HSE12s predicts that Ba substituting for Mg in MgRh2 [Fd-3m] (1 in 8) has an average DOS within approximately ±0.4 eV of the Fermi level of 0.547 states/eV per atom.
r²SCAN+SOC gives a neutral In vacancy defect (site 2 of 4) in trigonal In4N3P [P3m1] (32-atom cell) an average DOS within approximately ±0.4 eV of the Fermi level of 0.240 states/eV per atom.